First-principles data

monoclinic HfO2 [P21/c], Ba on Hf's site next to F on O's site, charge 0, spin 1/2, on the O site with 3 Hf at a mean 2.08 Å, about C1 symmetry, nucleus: F with 2 Hf at 2.06 to 2.19 Å and 1 Ba at 2.40 Å, part of the defect, 4.95 Å from the atom with the most spin by DD-PBE0 on HSE06 geometries (remark: this charge is never the stable one) -> isotropic ¹⁹F hyperfine coupling a -0.02 MHz, axial ¹⁹F hyperfine coupling b (A∥ = a + 2b) 1.19 MHz, net spin on the atom (in its Voronoi cell) 0.000 electrons
4H-SiC [P63mc], Ti on Si's site next to interstitial F, 4H polytype, charge 0, spin 1/2, on the quasi-cubic site of Si, about Cs symmetry, nucleus: F with 1 C at 1.43 Å and 1 Ti at 1.87 Å, part of the defect, 1.87 Å from the atom with the most spin by HSE06 (remark: this charge is never the stable one; rough, as it's sensitive to the k-mesh; in a test radical the isotropic part was over 25% off the all-electron value) -> isotropic ¹⁹F hyperfine coupling a 29.9 MHz, axial ¹⁹F hyperfine coupling b (A∥ = a + 2b) 8.34 MHz